First-principles data

Task: estimate the PBEsol ΔSCF on r2SCAN geometries result for the Al(Si)–Cl(C) pair in 4H-carborundum (P63mc, #186) (4H polytype, charge -2, on the C site with 4 Si at 1.88 to 1.90 Å and the Si site with 4 C at 1.88 to 1.89 Å, atom: Cl with 3 Si at 2.15 to 2.61 Å and 1 Al at 2.23 Å, part of the defect) (remark: such values missed their lab check, which had only other elements).
Answer: ΔEB(Cl 2p) relative to Cl_C (q = +3) -2.89 eV